We ran PET-OMAD-S (machine-learned potential) on Sc4Mn7Al in P-3m1 (-1% strain applied along the [11-20] axis) and found that its strain energy is 0.554 meV/atom and its axial stress under uniaxial loading (tensile positive) is -1.335 GPa. We ran PET-OMat-S (machine-learned potential) on PtCo7Ge7Si in Cm ((010) in-plane biaxial strain of -1%) and found that its strain energy is 1.121 meV/atom and its mean in-plane stress σ_∥ (positive = tensile) is -1.408 GPa. When Sn3Si2 in Cm (under biaxial strain of -3% in the (001) plane, other dimensions fixed) is calculated with SevenNet-0 (machine-learned potential), the strain energy is 18.46 meV/atom and the mean in-plane stress σ_∥ (positive = tensile) is -3.525 GPa. When Mg7La in P4/mmm ((001) in-plane biaxial strain of +1%) is calculated with LDA (remark: doubtful: it includes the strain energy of another functional's geometry), the strain energy is 2.755 meV/atom. We ran PET-OMat-S (machine-learned potential) on Cd2SeTe in Pmn2_1 (strained +2.25% in shear between [001] and [100]) and found that its strain energy is 0.575 meV/atom and its shearing stress is 0.256 GPa. We ran PBEsol on BaCaMg4As4 in P2/m (-0.8% biaxial strain in the (001) plane) and found that its strain energy is 1.066 meV/atom and its mean in-plane stress σ_∥ (positive = tensile) is -0.848 GPa. We ran PBE on In2Hf2O7 in C2/m (strained +0.75% in shear between [010] and [100]) and found that its strain energy is 0.093 meV/atom and its shearing stress is 0.228 GPa. When zirconium titanate in Pmma ((001) in-plane biaxial strain of -3%) is calculated with PBE, the strain energy is 18.57 meV/atom and the mean in-plane stress σ_∥ (positive = tensile) is -7.535 GPa. We ran PBEsol on ScZnInO4 in R3m ((0001) in-plane biaxial strain of +3%) and found that its strain energy is 19.88 meV/atom and its mean in-plane stress σ_∥ (positive = tensile) is 8.089 GPa. We ran non-SCC DFTB (tight binding) on 21R-SiC in R3m (+4.5% uniaxial strain along [0001]) and found that its strain energy is 16.81 meV/atom and its axial stress under uniaxial loading (tensile positive) is 2.361 GPa. We ran SevenNet-l3i5 (machine-learned potential) on HfTiMo2Si8 in Pm (+1.6% biaxial strain in the (100) plane, other dimensions held) and found that its strain energy is 8.563 meV/atom and its mean in-plane stress σ_∥ (positive = tensile) is 5.573 GPa. When In2Ga3N5 in C2 (-1% strain applied along the [010] axis) is calculated with GFN1-xTB (tight binding), the strain energy is 0.357 meV/atom and the axial stress under uniaxial loading (tensile positive) is -0.810 GPa. When SiGe3O8 in Immm (-1% biaxial strain in the (001) plane) is calculated with rigid-ion Morse (force field), the strain energy is 3.896 meV/atom and the mean in-plane stress σ_∥ (positive = tensile) is -6.957 GPa. When InGaAl2O6 in R3 ((10-10) in-plane biaxial strain of -2%) is calculated with PBE, the strain energy is 9.317 meV/atom and the mean in-plane stress σ_∥ (positive = tensile) is -7.214 GPa. When low quartz (silica) (under biaxial strain of +2% in the (0001) plane, other dimensions fixed) is calculated with WC, the strain energy is 2.197 meV/atom and the mean in-plane stress σ_∥ (positive = tensile) is 1.382 GPa. When Na2Zn2SiSe in P4mm ((001) in-plane biaxial strain of -3%) is calculated with PBEsol, the strain energy is 11.91 meV/atom and the mean in-plane stress σ_∥ (positive = tensile) is -2.971 GPa. We ran PET-MAD-S 1.6 (machine-learned potential) on BaAg2Ga in R-3m (+1.5% biaxial strain in the (0001) plane) and found that its strain energy is 4.864 meV/atom and its mean in-plane stress σ_∥ (positive = tensile) is 1.921 GPa. We ran PBE+D3(BJ) on HfZrSe4 in P-3m1 (under biaxial strain of +2% in the (0001) plane, other dimensions fixed) and found that its strain energy is 7.580 meV/atom and its mean in-plane stress σ_∥ (positive = tensile) is 2.571 GPa. We ran PET-MAD-S 1.6+D3(BJ) (machine-learned potential) on TiSnS4 in P-3m1 ((0001) in-plane biaxial strain of +0.8%) and found that its strain energy is 1.469 meV/atom and its mean in-plane stress σ_∥ (positive = tensile) is 1.352 GPa. We ran MACE-MPA-0 (machine-learned potential) on B2 iron monoaluminide ((110) in-plane biaxial strain of -2%) and found that its strain energy is 10.98 meV/atom and its mean in-plane stress σ_∥ (positive = tensile) is -8.137 GPa. We ran PBEsol on Ba2SrTi3O9 in Cmmm ((001) in-plane biaxial strain of +1%) and found that its strain energy is 2.555 meV/atom and its mean in-plane stress σ_∥ (positive = tensile) is 3.454 GPa. We ran rev-vdW-DF2 on GeBiSb3Te7 in P3m1 (under biaxial strain of -3.6% in the (0001) plane, other dimensions fixed) and found that its strain energy is 27.48 meV/atom and its mean in-plane stress σ_∥ (positive = tensile) is -4.126 GPa. We ran PBE on GaAlNP in P3m1 (+2% biaxial strain in the (0001) plane, other dimensions held) and found that its strain energy is 9.474 meV/atom and its mean in-plane stress σ_∥ (positive = tensile) is 4.713 GPa. We ran SevenNet-l3i5 (machine-learned potential) on Au3InBi in P2/m ((001) in-plane biaxial strain of -2%) and found that its strain energy is 1.257 meV/atom and its mean in-plane stress σ_∥ (positive = tensile) is -0.280 GPa. When AgAl in R-3m ((0001) in-plane biaxial strain of +2.4%) is calculated with PET-OMAD-S (machine-learned potential), the strain energy is 13.04 meV/atom and the mean in-plane stress σ_∥ (positive = tensile) is 4.395 GPa. When NiCu4Al2 in R3m ((0001) in-plane biaxial strain of +0.75%) is calculated with PET-OMat-S (machine-learned potential), the strain energy is 0.984 meV/atom and the mean in-plane stress σ_∥ (positive = tensile) is 1.663 GPa. We ran PET-OMat-S (machine-learned potential) on ilmenite-type manganese metagermanate in R-3 (+1% strain applied along the [0001] axis) and found that its strain energy is 0.681 meV/atom and its axial stress under uniaxial loading (tensile positive) is 1.997 GPa. We ran r2SCAN on elpasolite (dipotassium sodium hexafluoroaluminate) ((111) in-plane biaxial strain of +1%) and found that its strain energy is 0.837 meV/atom and its mean in-plane stress σ_∥ (positive = tensile) is 1.005 GPa. We ran PET-OMAD-S (machine-learned potential) on HfZr3C3N in R3m ((0001) in-plane biaxial strain of +0.8%) and found that its strain energy is 2.119 meV/atom and its mean in-plane stress σ_∥ (positive = tensile) is 3.427 GPa. We ran PET-OMAD-S (machine-learned potential) on Cd3S2Se in P3m1 ((10-10) in-plane biaxial strain of -2%) and found that its strain energy is 4.787 meV/atom and its mean in-plane stress σ_∥ (positive = tensile) is -1.490 GPa. We ran PBE on a sheet of InSe (+2% biaxial strain in its plane) and found that its strain energy is 5.314 meV/atom and its mean in-plane 2D stress (positive = tensile) is 1.152 N/m. We ran PBEsol on orthorhombic magnesium germanium nitride in Pna2_1 (under biaxial strain of +1.5% in the (001) plane, other dimensions fixed) (remark: doubtful) and found that its strain energy is 5.993 meV/atom.